DFT results

crystal & symmetry & case & method & remark & static dielectric constant ε_0 \\
\hline
Al4CSO3 & Cmc21, No. 36 & - & GGA-PBEsol & - & 8.9 \\
Na2Hf2O5 (sodium hafnium oxide) & C2/m, No. 12 & +0.75% uniaxial strain along [100] & GGA-PBEsol & - & 8.9 \\
BaZnCdO3 (barium zinc cadmium oxide) & Imm2, No. 44 & - & r²SCAN+D3(BJ)-ATM & - & 32.7 \\
GaAlInB2N5 & Cm & -2.4% biaxial strain in the (001) plane & r²SCAN & - & 12.7 \\
Ga4Se2Te3S & P1, No. 1 & - & GGA-PBEsol & doubtful & 13.1 \\
BaYSe2F & P4/mmm, No. 123 & -2% biaxial strain in the (001) plane & r²SCAN & - & 23.2 \\
BaBiO2I & I4mm, No. 107 & +4.5% shear strain between [100] and [001] & GGA-PBEsol & - & 23.1 \\
PbMg2SeTe2 & Cm, No. 8 & - & r²SCAN & - & 9.1 \\